At the r2SCAN+rVV10 level, monoclinic VSe3 (#11) (T/K = 300) shows a frequency below which heat is carried in 100 nm grains (50%) of 50 cm-1 and a frequency below which heat is carried in 100 nm grains (90%) of 113 cm-1. According to r²SCAN, Ca2LaTaO6 (Pc) (at 300 K) has a frequency below which heat is carried in 100 nm grains (50%) of 49 cm-1 and a frequency below which heat is carried in 100 nm grains (90%) of 284 cm-1. At the r2SCAN+rVV10 level, AuPS2 (Pm) (at 300 K) shows a frequency below which heat is carried in 100 nm grains (50%) of 100 cm-1 and a frequency below which heat is carried in 100 nm grains (90%) of 223 cm-1. According to r2SCAN+U, rhombohedral BiNiO3 (bismuth nickelate) (#146) (T/K = 600) has a frequency below which heat is carried in 100 nm grains (50%) of 53 cm-1 and a frequency below which heat is carried in 100 nm grains (90%) of 125 cm-1. At the r2SCAN+U level, InMoO4 (C2/c) (at 600 K) shows a frequency below which heat is carried in 100 nm grains (50%) of 88 cm-1 and a frequency below which heat is carried in 100 nm grains (90%) of 444 cm-1. At the r²SCAN level, rhombohedral Ba4Nb2TeO12 (#160) (T/K = 300) shows a frequency below which heat is carried in 100 nm grains (50%) of 57 cm-1 and a frequency below which heat is carried in 100 nm grains (90%) of 229 cm-1. At the r²SCAN level, monoclinic PrY3S6 (#11) (T/K = 600) shows a frequency below which heat is carried in 100 nm grains (50%) of 60 cm-1 and a frequency below which heat is carried in 100 nm grains (90%) of 135 cm-1. At the r²SCAN level, tetragonal CaMg2SbN (#123) (T/K = 600) shows a frequency below which heat is carried in 100 nm grains (50%) of 110 cm-1 and a frequency below which heat is carried in 100 nm grains (90%) of 277 cm-1. At the r2SCAN+rVV10 level, orthorhombic GaOCl (gallium oxychloride) (#59) (T/K = 600) shows a frequency below which heat is carried in 100 nm grains (50%) of 81 cm-1 and a frequency below which heat is carried in 100 nm grains (90%) of 289 cm-1. According to r2SCAN+U, monoclinic HfV2F8 (#12) (T/K = 600) has a frequency below which heat is carried in 100 nm grains (50%) of 57 cm-1 and a frequency below which heat is carried in 100 nm grains (90%) of 210 cm-1. At the r²SCAN level, cubic CuCo4InSe8 (#216) (T/K = 600) shows a frequency below which heat is carried in 100 nm grains (50%) of 56 cm-1 and a frequency below which heat is carried in 100 nm grains (90%) of 127 cm-1. According to r2SCAN+U+rVV10, tetragonal Sr4Mn3O8Cl2 (#139) (T/K = 300) has a frequency below which heat is carried in 100 nm grains (50%) of 102 cm-1 and a frequency below which heat is carried in 100 nm grains (90%) of 334 cm-1.